## Cs2K2HgSb2 in R-3m, (11-20) surface, 9.1 Å film
DFT (r2SCAN) results
calculated smallest direct gap: 0.803 eV

## PbSn2Te3 in Immm, (100) facet, 11.2 Å slab
hybrid DFT (HSE06) results
calculated smallest direct gap: 0.307 eV

## InGaAlP3 in Cc
hybrid DFT (HSE06) results
calculated smallest direct gap: 2.580 eV

## Rb2PtH6 in Fm-3m, (110) surface, 11.9 Å film
rVV10 results
calculated smallest direct gap: 3.851 eV